Calculated properties

Q: What does r²SCAN+rVV10 with HSE06 band edges give for Mgᵢ in monoclinic As₂Se₃ (No. 14) (remark: a lower state may be missing; a charge may not be stable)?
A: The zero phonon line (hole capture at charge +1) is 1.33 eV, the relaxation energy (hole capture at charge +1) is 0.14 eV, the mean phonon energy (hole capture at charge +1) is 22 meV, the lower bound on the Huang Rhys factor (hole capture at charge +1) is 6.3, the classical barrier to nonradiative capture (hole capture at charge +1) is 2.48 eV and the emission width at 300 K (hole capture at charge +1) is 0.21 eV.

Q: What does HSE06 give for F_O in monoclinic HfO₂ (4e site, 3 Hf + 1 O neighbors, mean distance 2.19 Å) (remark: a charge may not be stable; this method missed its lab check on levels)?
A: The zero phonon line (hole capture at charge 0) is 5.50 eV, the relaxation energy (hole capture at charge 0) is 0.99 eV, the mean phonon energy (hole capture at charge 0) is 64 meV, the lower bound on the Huang Rhys factor (hole capture at charge 0) is 15.5, the classical barrier to nonradiative capture (hole capture at charge 0) is 5.14 eV and the emission peak if radiative (hole capture at charge 0) is 4.51 eV.

Task: estimate the DD-RSH-CAM result for interstitial Na in h-BN (P63/mmc) (remark: a lower state may be missing; this method missed its lab check on levels).
Answer: zero phonon line (hole capture at charge 0) 6.08 eV, relaxation energy (hole capture at charge 0) 0.92 eV, mean phonon energy (hole capture at charge 0) 104 meV, lower bound on the Huang Rhys factor (hole capture at charge 0) 8.8, classical barrier to nonradiative capture (hole capture at charge 0) 7.25 eV and emission peak if radiative (hole capture at charge 0) 5.16 eV

Task: estimate the DD-RSH-CAM result for Kᵢ in ZrO₂ (No. 29) (remark: a lower state may be missing; the carriers may be the host's own; this method missed its lab check on levels).
Answer: zero phonon line (hole capture at charge 0) 5.20 eV, relaxation energy (hole capture at charge 0) 1.24 eV, mean phonon energy (hole capture at charge 0) 62 meV, lower bound on the Huang Rhys factor (hole capture at charge 0) 20.1, classical barrier to nonradiative capture (hole capture at charge 0) 3.14 eV and emission peak if radiative (hole capture at charge 0) 3.95 eV

Task: estimate the r²SCAN with HSE06 band edges result for Bᵢ in zinc blende AlAs (No. 216) (remark: a lower state may be missing).
Answer: zero phonon line (hole capture at charge 0) 1.31 eV, relaxation energy (hole capture at charge 0) 0.41 eV and emission width at 300 K (hole capture at charge 0) 0.36 eV

Q: What does HSE06 give for Cr_Si in alpha-Si₃N₄ (Wyckoff position 6c, coordinated by 4 N at an average distance of 1.74 Å) (remark: this method missed its lab check on levels)?
A: The zero phonon line (electron capture at charge 0) is 3.20 eV, the relaxation energy (electron capture at charge 0) is 0.91 eV, the mean phonon energy (electron capture at charge 0) is 107 meV, the lower bound on the Huang Rhys factor (electron capture at charge 0) is 8.5, the classical barrier to nonradiative capture (electron capture at charge 0) is 1.44 eV and the emission peak if radiative (electron capture at charge 0) is 2.29 eV.

Q: What does r²SCAN with HSE06 band edges + a polaron self-interaction correction give for K_Al in 2H-AlN?
A: The zero phonon line (electron capture at charge -1) is 3.03 eV, the relaxation energy (electron capture at charge -1) is 0.80 eV, the mean phonon energy (electron capture at charge -1) is 76 meV, the lower bound on the Huang Rhys factor (electron capture at charge -1) is 10.6, the classical barrier to nonradiative capture (electron capture at charge -1) is 1.56 eV and the emission width at 300 K (electron capture at charge -1) is 0.61 eV.

Q: What does DD-RSH-CAM give for Kᵢ in cubic diamond (C) (remark: the carriers may be the host's own; a lower state may be missing; not converged with the cell's size; this method missed its lab check on levels)?
A: The zero phonon line (hole capture at charge 0) is 2.89 eV, the relaxation energy (hole capture at charge 0) is 0.17 eV, the mean phonon energy (hole capture at charge 0) is 93 meV, the lower bound on the Huang Rhys factor (hole capture at charge 0) is 1.9, the classical barrier to nonradiative capture (hole capture at charge 0) is 10.72 eV and the emission peak if radiative (hole capture at charge 0) is 2.72 eV.

Task: estimate the HSE06 result for Pb_Zn in ZnInGaO₄ (No. 160) (remark: a charge may not be stable).
Answer: zero phonon line (hole capture at charge +1) 2.04 eV, relaxation energy (hole capture at charge +1) 1.02 eV, mean phonon energy (hole capture at charge +1) 63 meV, lower bound on the Huang Rhys factor (hole capture at charge +1) 16.0, classical barrier to nonradiative capture (hole capture at charge +1) 0.26 eV and emission peak if radiative (hole capture at charge +1) 1.02 eV

Task: estimate the r²SCAN with HSE06 band edges result for Cu on Ti's site in rhombohedral BaTiO3 (R3m) (remark: this method missed its lab check on levels).
Answer: zero phonon line (electron capture at charge -1) 2.37 eV, relaxation energy (electron capture at charge -1) 0.80 eV, mean phonon energy (electron capture at charge -1) 74 meV, lower bound on the Huang Rhys factor (electron capture at charge -1) 10.8, classical barrier to nonradiative capture (electron capture at charge -1) 0.76 eV and emission width at 300 K (electron capture at charge -1) 0.61 eV

Q: What does DD-RSH-CAM give for Na_Ge in rutile GeO₂ (No. 136)?
A: The zero phonon line (electron capture at charge -2) is 2.57 eV, the relaxation energy (electron capture at charge -2) is 1.57 eV, the mean phonon energy (electron capture at charge -2) is 60 meV, the lower bound on the Huang Rhys factor (electron capture at charge -2) is 26.5, the classical barrier to nonradiative capture (electron capture at charge -2) is 0.16 eV and the emission peak if radiative (electron capture at charge -2) is 0.99 eV.

Task: estimate the r²SCAN with HSE06 band edges result for Ni on Al's site in YAl3N4 (Cm) (an ordered alloy, on the 2a site with 4 N neighbours at a mean 1.96 Å) (remark: this method missed its lab check on levels).
Answer: zero phonon line (electron capture at charge 0) 2.19 eV, relaxation energy (electron capture at charge 0) 0.73 eV, mean phonon energy (electron capture at charge 0) 63 meV, classical barrier to nonradiative capture (electron capture at charge 0) 0.73 eV and emission width at 300 K (electron capture at charge 0) 0.55 eV

Task: estimate the HSE06 result for Ruᵢ in ferroelectric LiTaO₃ (No. 161) (remark: a lower state may be missing; this method missed its lab check on levels).
Answer: zero phonon line (hole capture at charge +2) 2.81 eV, relaxation energy (hole capture at charge +2) 1.02 eV, mean phonon energy (hole capture at charge +2) 67 meV, lower bound on the Huang Rhys factor (hole capture at charge +2) 15.2, classical barrier to nonradiative capture (hole capture at charge +2) 0.79 eV and emission peak if radiative (hole capture at charge +2) 1.79 eV

Q: What does r²SCAN with HSE06 band edges give for Ru_C in 4H-SiC (Wyckoff 2a site, 4-fold coordinated by Si, mean neighbour distance 1.89 Å)?
A: The zero phonon line (electron capture at charge +1) is 2.19 eV, the relaxation energy (electron capture at charge +1) is 0.61 eV, the mean phonon energy (electron capture at charge +1) is 60 meV, the classical barrier to nonradiative capture (electron capture at charge +1) is 1.01 eV and the emission width at 300 K (electron capture at charge +1) is 0.50 eV.

Q: What does r²SCAN with HSE06 band edges give for W_Pb in Pb₂ZrTiO₆ (No. 160) (Wyckoff 3a site, 9-fold coordinated by O, mean neighbour distance 2.77 Å) (remark: a charge may not be stable)?
A: The zero phonon line (hole capture at charge +3) is 2.36 eV, the relaxation energy (hole capture at charge +3) is 1.07 eV and the emission width at 300 K (hole capture at charge +3) is 0.65 eV.

Q: What does r²SCAN+rVV10 with HSE06 band edges give for Nᵢ in In₄AsP₃ (No. 215) (ordered alloy) (remark: a lower state may be missing)?
A: The zero phonon line (electron capture at charge +1) is 0.78 eV, the relaxation energy (electron capture at charge +1) is 0.26 eV, the mean phonon energy (electron capture at charge +1) is 36 meV, the lower bound on the Huang Rhys factor (electron capture at charge +1) is 7.1, the classical barrier to nonradiative capture (electron capture at charge +1) is 0.27 eV and the emission width at 300 K (electron capture at charge +1) is 0.29 eV.

Task: estimate the HSE06 result for Pb_W in 2H-WSe₂.
Answer: zero phonon line (electron capture at charge 0) 0.91 eV, relaxation energy (electron capture at charge 0) 0.06 eV, emission peak if radiative (electron capture at charge 0) 0.85 eV and emission width at 300 K (electron capture at charge 0) 0.13 eV

Q: What does HSE06 give for Cu_Hf in HfZrO₄ (No. 4) (ordered alloy) (remark: this method missed its lab check on levels)?
A: The zero phonon line (hole capture at charge -3) is 3.99 eV, the relaxation energy (hole capture at charge -3) is 1.64 eV, the mean phonon energy (hole capture at charge -3) is 48 meV, the lower bound on the Huang Rhys factor (hole capture at charge -3) is 34.1, the classical barrier to nonradiative capture (hole capture at charge -3) is 0.85 eV and the emission peak if radiative (hole capture at charge -3) is 2.35 eV.

Q: What does HSE06 give for Cu on W's site in 2H-WS2 (P63/mmc) (remark: a lower state may be missing; this method missed its lab check on levels)?
A: The zero phonon line (hole capture at charge -2) is 1.17 eV, the relaxation energy (hole capture at charge -2) is 0.05 eV, the emission peak if radiative (hole capture at charge -2) is 1.12 eV and the emission width at 300 K (hole capture at charge -2) is 0.12 eV.

Q: What does HSE06 give for Mnᵢ in rutile TiO₂ (remark: a lower state may be missing; this method missed its lab check on levels)?
A: The zero phonon line (hole capture at charge +3) is 2.05 eV, the relaxation energy (hole capture at charge +3) is 1.40 eV, the mean phonon energy (hole capture at charge +3) is 67 meV, the lower bound on the Huang Rhys factor (hole capture at charge +3) is 20.8 and the classical barrier to nonradiative capture (hole capture at charge +3) is 0.08 eV.

Task: estimate the DD-RSH-CAM result for B_Y in C-type Y₂O₃ (Wyckoff 8a site, 6-fold coordinated by O, mean neighbour distance 2.28 Å).
Answer: zero phonon line (electron capture at charge +1) 4.69 eV, relaxation energy (electron capture at charge +1) 1.45 eV, mean phonon energy (electron capture at charge +1) 49 meV, lower bound on the Huang Rhys factor (electron capture at charge +1) 29.7, classical barrier to nonradiative capture (electron capture at charge +1) 1.82 eV and emission peak if radiative (electron capture at charge +1) 3.25 eV

Task: estimate the r²SCAN+rVV10 with HSE06 band edges result for Zr_Mo in 2H-MoSe₂ (No. 194).
Answer: zero phonon line (hole capture at charge -2) 0.72 eV, relaxation energy (hole capture at charge -2) 0.01 eV and emission width at 300 K (hole capture at charge -2) 0.07 eV

Q: What does DD-RSH-CAM give for Br_Ge in diamond-cubic Ge (remark: an unsure finite-size correction; a charge may not be stable; this method missed its lab check on levels)?
A: The zero phonon line (hole capture at charge 0) is 0.38 eV, the relaxation energy (hole capture at charge 0) is 0.25 eV, the mean phonon energy (hole capture at charge 0) is 16 meV and the classical barrier to nonradiative capture (hole capture at charge 0) is 0.02 eV.

Q: What does DD-RSH-CAM give for Ru_In in InAl₇N₈ (No. 8) (ordered alloy)?
A: The zero phonon line (hole capture at charge 0) is 3.25 eV, the relaxation energy (hole capture at charge 0) is 0.75 eV, the mean phonon energy (hole capture at charge 0) is 84 meV, the lower bound on the Huang Rhys factor (hole capture at charge 0) is 8.9, the classical barrier to nonradiative capture (hole capture at charge 0) is 2.07 eV and the emission peak if radiative (hole capture at charge 0) is 2.50 eV.

Q: What does DD-RSH-CAM give for P_Zn in zinc blende ZnSe?
A: The zero phonon line (hole capture at charge 0) is 1.88 eV, the relaxation energy (hole capture at charge 0) is 0.93 eV, the mean phonon energy (hole capture at charge 0) is 13 meV, the lower bound on the Huang Rhys factor (hole capture at charge 0) is 73.8, the classical barrier to nonradiative capture (hole capture at charge 0) is 0.24 eV and the emission peak if radiative (hole capture at charge 0) is 0.94 eV.

Q: What does HSE06 give for Naᵢ in ScAl₇N₈ (No. 8) (ordered alloy) (remark: a lower state may be missing; the carriers may be the host's own; this method missed its lab check on levels)?
A: The zero phonon line (hole capture at charge 0) is 5.00 eV, the relaxation energy (hole capture at charge 0) is 1.14 eV, the mean phonon energy (hole capture at charge 0) is 69 meV, the lower bound on the Huang Rhys factor (hole capture at charge 0) is 16.7, the classical barrier to nonradiative capture (hole capture at charge 0) is 3.25 eV and the emission peak if radiative (hole capture at charge 0) is 3.86 eV.

Task: estimate the HSE06 result for Tiᵢ in cadmoselite (CdSe) (remark: a lower state may be missing; a charge may not be stable; this method missed its lab check on levels).
Answer: zero phonon line (electron capture at charge +3) 1.33 eV, relaxation energy (electron capture at charge +3) 0.32 eV, mean phonon energy (electron capture at charge +3) 20 meV, lower bound on the Huang Rhys factor (electron capture at charge +3) 16.1, classical barrier to nonradiative capture (electron capture at charge +3) 0.81 eV and emission peak if radiative (electron capture at charge +3) 1.01 eV

Q: What does HSE06 give for Tiᵢ in rhombohedral YOF (remark: a lower state may be missing; a charge may not be stable; this method missed its lab check on levels)?
A: The zero phonon line (electron capture at charge +3) is 4.32 eV, the relaxation energy (electron capture at charge +3) is 1.23 eV, the mean phonon energy (electron capture at charge +3) is 61 meV, the lower bound on the Huang Rhys factor (electron capture at charge +3) is 20.2, the classical barrier to nonradiative capture (electron capture at charge +3) is 1.95 eV and the emission peak if radiative (electron capture at charge +3) is 3.09 eV.

Task: estimate the r²SCAN with HSE06 band edges result for Hᵢ in cubic CaF₂.
Answer: zero phonon line (hole capture at charge -1) 5.74 eV, relaxation energy (hole capture at charge -1) 2.11 eV, mean phonon energy (hole capture at charge -1) 46 meV, lower bound on the Huang Rhys factor (hole capture at charge -1) 45.9, classical barrier to nonradiative capture (hole capture at charge -1) 1.57 eV and emission width at 300 K (hole capture at charge -1) 0.87 eV

Task: estimate the HSE06 result for Cᵢ in In₃AlAs₄ (No. 215) (ordered alloy) (remark: a lower state may be missing; this method missed its lab check on levels).
Answer: zero phonon line (hole capture at charge 0) 0.78 eV and relaxation energy (hole capture at charge 0) 0.58 eV

Q: What does r²SCAN with HSE06 band edges + a polaron self-interaction correction give for Mg_Zr in zircon-type ZrSiO₄ (remark: a charge may not be stable)?
A: The zero phonon line (electron capture at charge -1) is 4.98 eV, the relaxation energy (electron capture at charge -1) is 1.18 eV, the mean phonon energy (electron capture at charge -1) is 80 meV, the lower bound on the Huang Rhys factor (electron capture at charge -1) is 14.8, the classical barrier to nonradiative capture (electron capture at charge -1) is 3.07 eV and the emission width at 300 K (electron capture at charge -1) is 0.75 eV.

Q: What does DD-RSH-CAM give for interstitial Ta in 3R-MoS2 (R3m) (remark: a lower state may be missing; a less sure level; a charge may not be stable; this method missed its lab check on levels)?
A: The zero phonon line (electron capture at charge +2) is 0.71 eV, the relaxation energy (electron capture at charge +2) is 0.06 eV, the emission peak if radiative (electron capture at charge +2) is 0.65 eV and the emission width at 300 K (electron capture at charge +2) is 0.13 eV.